Computed values

At the LDA+U level, LiAg3HfSe4 in P-43m shows an elastic constant C44 of 12.39 GPa, a VRH Poisson's ratio of 0.326, a longitudinal sound speed in the polycrystalline material of 3.101 km/s, a shear sound speed (polycrystalline) of 1.574 km/s and a θ_D from the mean sound velocity of 181.9 K.
At the PET-MAD-S 1.6 (machine-learned potential) level, Cd₃HgZn₃S₇ in R3m shows an elastic constant C44 of 17.28 GPa, a VRH Poisson's ratio of 0.355, a longitudinal sound speed in the polycrystalline material of 4.266 km/s, a shear sound speed (polycrystalline) of 2.023 km/s and a θ_D from the mean sound velocity of 238.7 K.
At the PET-MAD-S 1.6+D3(BJ) (machine-learned potential) level, Bi₄P₂Se₃ in P3̄m1 shows an elastic constant C44 of 28.54 GPa and a VRH Poisson's ratio of 0.257.
According to PET-OMAD-S (machine-learned potential), TiPdAu in I4mm has an elastic constant C44 of 76.80 GPa and a VRH Poisson's ratio of 0.368.